Computed values

compound	space group	case	method	remark	result
Th diffusion along the coincidence interface of Ir(111) with bcc Ta(110)	-	commensurate 6:5 supercell, rotated 19.5°, with Ta strained 0.8%/-1.3%	DFT (r2SCAN)	this method missed its lab check; an idealized interface; may depend on the cell's width	Arrhenius activation energy for diffusion along [1̄01], including any point-defect formation term 2.38 eV; Arrhenius activation energy for diffusion along [12̄1], including any point-defect formation term 2.38 eV; change in diffusion activation energy from bulk to boundary (direction of lowest activation energy) -0.62 eV; Ea,gb(min) − Ea,bulk + ΔE_seg -1.39 eV
Cl loss from Al(CH₃)₂Cl* to give Al(CH₃)₂* and Cl* on the Al-terminated (110) facet of Al₃Ta already carrying 8.6 C adatoms per nm²	-	supercell area of 1.4 nm²	r2SCAN+rVV10//rev-vdW-DF2	the same calculation in rev-vdW-DF2 missed its lab check on clean surfaces' barriers; the surface itself rearranges; the layer rearranges into a higher form than its reference, and a lower one may exist; the layer rearranges into a lower form than its reference; the layer has a lower arrangement that the search missed; may include a further rebuilding of the surface; further bonds break past the saddle	reverse activation barrier from the separately adsorbed products 1.16 eV
F absorbed interstitially just under the (100) surface of Mo	-	F areal density 1.3 nm⁻², energetically preferred site between 2.15 and 4.3 Å deep	rev-vdW-DF2	this method missed its lab check on pure metals	ΔE_abs(F) vs. HF(g) − ½ H₂(g) (< 0 exothermic) 4.05 eV; energy referenced to fluorine adsorbed on the surface 5.73 eV
amorphous oxide with a metal composition of In:Ga:Zn = 1:1:4	-	O atom (neighbours Zn at 1.91 Å (which has 4 O), Zn at 1.96 Å (4 O), In at 2.03 Å (2 O); 3.4 Å from the defect) at an O vacancy holding one H (charge 0; as H on metal; the missing O was bonded to 1 In and 2 Zn; nearest metals Zn at 1.8 Å, Zn at 1.9 Å, In at 2.5 Å, Zn at 2.8 Å and In at 3.0 Å)	DFT (r2SCAN)	not checked against measurements; a learned potential made the glass; this form is never the stable one in HSE06	¹⁷O isotropic hfcc -38.9 MHz; smallest-magnitude principal value of the ¹⁷O hyperfine tensor -19.4 MHz; ¹⁷O hyperfine tensor eigenvalue of second-largest magnitude -19.6 MHz; ¹⁷O hyperfine principal value (largest in magnitude) -77.8 MHz
(101) surface of α-cristobalite SiO₂ with 4.9 Q³ silanols/nm²	-	band of the Si-O stretch of OH bonded to Si (mixed with the motion of the slab's own bonds; the higher in wavenumber of 2 such; 2 modes per cell) at the reacting site after the step O-H* + SiMe3(NC4H8) → O-SiMe2(NC4H8)* + CH4, 1.6 nm² surface cell	r2SCAN+rVV10	the product may have lower forms	mean internuclear distance r of the bonds taking part in the stretch 1.619 Å; Cartesian force constant of the bonded pair projected onto the bond axis 27.0 eV/Å²; participation of the named motion in the band 59 %
Al₂Pt	Fm3̄m	freestanding (100) thin film (t = 0.49 nm), 3-layer slab, Al-terminated on both sides	RPBE on rescaled r2SCAN geometries	-	density of states at the Fermi level 0.329 states/(eV atom)
ClF3 adsorbed on bare Al(111)	-	coverage 0.91 per nm², reacted: split into Cl (on Al) and 3 × F (on Al), 3 Cl-F bonds opened	vdW-DF2	the slab relaxes otherwise than in r2SCAN+rVV10	minimum F-Al distance between adsorbate F and surface Al 1.67 Å
clean β-Si₃N₄(101̄0) surface	-	O atom (bonded to C, and to Si of the surface) of intact adsorbed acetic acid, surface coverage 0.76 nm⁻²	r2SCAN ΔSCF on r2SCAN+rVV10 geometries	not checked against measurements; at best metastable, as a reacted form is lower; a bond of the surface opens	EB(O 1s) − EB(O 1s, O bonded to C in AcOH gas) -1.31 eV; O 1s CLS in the initial-state approximation, relative to O bonded to C in isolated AcOH molecules 0.70 eV; screening contribution to the O 1s binding energy shift with respect to O bound to C in gaseous AcOH -2.01 eV
unmodified rhodium (111)	-	ordered monolayer of the alcohol C8H18O (R-OH → RO* + ½ H2, R = octyl), 4.6 molecules/nm², 2 per cell	optB88-vdW on rev-vdW-DF2 geometries	not checked against measurements; noisy by about 0.05 eV	work function of the unfunctionalized surface 5.46 eV
cleavage of the Si–Si bond in the Si cluster model Si(SiH₃)F₂-SiH₃ by aqueous HF₂⁻	-	no extra explicit H2O, [etchant] = 1 M, associative mechanism	r2SCAN-D4/SMD//B3LYP-D4	this method missed its lab check; with so few waters the barrier may be far off	free energy of activation ΔG_act (25 °C, max. rise from reactants or any prior minimum) 54.3 kJ/mol; log₁₀(k_TST/s⁻¹) per bond (25 °C, [etchant] = 1 M) 3.3
4H-SiC(000-1), with one H on each top C atom	-	etch step (*Si)3CH + HCl(g) → (*Si)3CCl + H2(g) (HCl replacing H), 0.98 nm² cell	HSE06-D3(BJ)//r2SCAN+rVV10	r2SCAN+rVV10 missed its lab check on barriers; on the hexagonally stacked one of this polytype's two terraces	reaction barrier measured from the adsorbed initial state 3.78 eV; barrier height relative to the separated reactants 3.55 eV; Ea,rev (from adsorbed products) 2.92 eV; overall energy barrier (largest increase from any state to a subsequent one, including desorption) 3.78 eV
wurtzite-phase Al₀.₇₅Y₀.₂₅N (0001) layer between two grounded Hf-terminated HfN (111) contacts	-	abrupt single-domain model, film of 8 cation layers, zigzag-chain ordering of the minority cation, NaCl-type HfN coherently strained to the film, at the interface where P points from the film into the electrode	r2SCAN+rVV10	not checked against measurements	film–electrode spacing, measured from the outermost cations to the first electrode plane 2.47 Å; buckling of the first electrode layer 0.20 Å; total Bader charge in the interface-side half of the electrode slab 2.42 e/nm²; ⟨q_Bader⟩ of the film's outermost N atoms -2.29 e; z(outermost N) − z(outermost cations) in the film (z pointing outward) -0.06 Å
an extra La atom in amorphous MgAl2O4	-	charge +3, mean over cells	DD-PBE0 on r2SCAN geometries	not checked against measurements; a learned potential made the glass; a lower path may be missing	activation barrier for moving 10 Å from the ground-state site 4.38 eV
hydroxyl-terminated monoclinic HfO₂ (1̄11) (terminal OH: 2.3 nm⁻², bridging OH: 2.3 nm⁻², H₂O: 2.3 nm⁻²)	-	surface O atom (bonded to H and Hf, and to Al of the adsorbate; level with the adsorbate-free surface's top heavy atom) beside the adsorbed product of the step O-H* + AlMe3 → O-AlMe2* + CH4, surface coverage 0.76 nm⁻²	r2SCAN ΔSCF on r2SCAN+rVV10 geometries	its lab check passed, but had no case like this; the product may have lower forms	O 1s core ionization energy (relative to the vacuum level of the surface with no adsorbate, calibrated using one experimental peak) 536.71 eV; oxygen 1s core-electron binding energy shift (ΔCEBE) from the same level in the substrate 1.97 eV; initial-state part of BE(O 1s) − BE(substrate O 1s) 0.56 eV; screening component of the substrate-referenced oxygen 1s binding-energy shift 1.41 eV
gaseous W(N2)	-	name: (dinitrogen)tungsten	G0W0@ωB97X-D3(BJ)//ωB97X-D3(BJ)	not checked against measurements; a ground state's spin is unsure	binding energy of occupied level 7, counted from the highest, with levels of like energy grouped 16.8 eV; binding energy of occupied level 8, counted from the highest, with levels of like energy grouped 20.5 eV; binding energy of occupied level 9, counted from the highest, with levels of like energy grouped 20.9 eV; binding energy of occupied level 10, counted from the highest, with levels of like energy grouped 34.8 eV
amorphous In-Ga-Zn oxide (In:Ga:Zn = 1:4:1)	-	Ga atom (bonded to 4 O; 3.58 Å from the defect) (the higher in coupling of 2 such) at an O vacancy (charge +2; the missing O was bonded to 2 Ga and 2 Zn; nearest metals Ga at 2.0 Å, Zn at 2.4 Å, Ga at 2.8 Å, Zn at 2.9 Å and Zn at 3.3 Å)	LAK on r2SCAN geometries	such values missed their lab check; a learned potential made the glass	C_Q (e²qQ/h) of ⁷¹Ga 33.7 MHz
second intermediate in the aqueous cleavage of the Si-N bond of Si(NHSiH3)2(NH2)-NHSiH3 (a cluster model of silicon nitride) by HO2⁻ (keeping its O-O bond)	-	3 further explicit waters, etchant at 1 mol/L, associative path; at this point: adduct	B3LYP-D4/C-PCM	-	Si–N_LG distance (LG: leaving group) 2.172 Å; interatomic distance between Si and O in the new bond 1.708 Å; angle θ between the newly formed bond and the bond to the leaving group (LG) 85 deg
amorphous In-Ga oxide (In:Ga = 1:5)	-	O atom (bonded to 3 Ga; 3.04 Å from the defect) at an O vacancy (charge +2; the missing O was bonded to 3 Ga; nearest metals Ga at 1.9 Å, Ga at 1.9 Å, Ga at 2.0 Å, Ga at 3.5 Å and Ga at 3.6 Å)	DFT (r2SCAN)	not checked against measurements; a learned potential made the glass; without the cell's charged background, about 0.2 eV higher per unit of positive charge; with the core hole its sign may differ	initial-state contribution to the O 1s binding energy shift from the average over O atoms in the defect-free film 0.10 eV; initial-state ΔBE(O 1s) vs. the same atom without the defect 0.42 eV
OH/Si(111) at 1 ML coverage (one OH atop each surface Si)	-	band of the O-H stretch of hydrogen-bonded OH bonded to Si (one mode per cell) at the reacting site after the step O-H* + HfCl4 → O-HfCl3* + HCl, 1.2 nm² surface cell	DFT (PBEsol)	not checked against measurements; an idealized termination; the product may have lower forms	IR intensity per cell from the dynamic dipole normal to the surface 100 km/mol
clean, distorted cubic TaN(100) surface	-	C atom (bonded to 3 H and N; C-N 1.44 Å; one of 7 alike) of intact adsorbed Sn(NMe2)4, surface coverage 0.65 nm⁻²	PBEsol ΔSCF on r2SCAN+rVV10 geometries	not checked against measurements; the thin slab distorts; the surface is metastable, as it has a lower form; the slab is probably too thin, so it may be 0.4 eV off; at best metastable, as a reacted form is lower	vacuum-referenced C 1s binding-energy shift (using the adsorbate-free surface work function) relative to C bonded to 3 H and N in gaseous Sn(NMe2)4 -1.29 eV
monoclinic HfO2(010) between TiN(001) electrodes	-	O atom (bonded to 1 Si at 1.61 Å and 1 Hf at 2.00 Å with an angle of 141°; bonded to the added Si; 4.1 Å into the monoclinic HfO2(010) from the electrode's outer plane) at Si on Hf's site (3.1 Å into the monoclinic HfO2(010) from the electrode's outer plane) in a stack	PBEsol ΔSCF on r2SCAN geometries	atoms' shifts narrowly missed their lab check; one small model of the interface; the stack has a lower, rebuilt form; includes a wider rearrangement of the stack; the shift's zero is unsure by a few tenths of an eV	O 1s binding energy minus its mean over atoms 3 to 5.5 Å from the metal in monoclinic HfO₂(010) without the defect 0.68 eV; initial-state contribution to the O 1s core-level shift relative to the average line 3 to 5.5 Å from the metal in defect-free monoclinic HfO₂(010) 0.14 eV; O 1s ΔBE, final-state part (ref. mean line 3–5.5 Å from the metal in defect-free m-HfO₂(010)) 0.54 eV
SnF₄ bulk phase	I4/mmm	etch reaction SnF4(s) + 4 HNMe2(g) → Sn(NMe2)4(g) + 4 HF(g)	rev-vdW-DF2//r2SCAN+rVV10	only r2SCAN+rVV10 has a lab check's verdict	net reaction energy per atom removed 3.59 eV
c-In₂O₃	-	Te on the O site (Te_O), M_tot = 1 μ_B at q = +3, M_tot = 0 μ_B at q = +2, metastable state at q = +2	HISS	it has rearranged away from the named sites; one charge is never the lowest (negative U); this method missed its lab check	(+2/+3) charge transition level above the VBM 2.11 eV; (+2/+3) charge transition level below the CBM 1.44 eV
monoclinic ZrO₂	P2₁/c	Ni on the Zr site (Ni_Zr), charge 0, spin 1, about C1 symmetry, nucleus: Zr with 7 O at 2.05 to 2.28 Å, 3.87 Å from the atom with the most spin	DD-PBE0 on HSE06 geometries	hardly checked against measurements for such a metal; a lower, rearranged state exists; the isotropic part is numerically unsure by about 3 MHz; the isotropic part lacks core polarization	⁹¹Zr Fermi contact term A_iso 4.47 MHz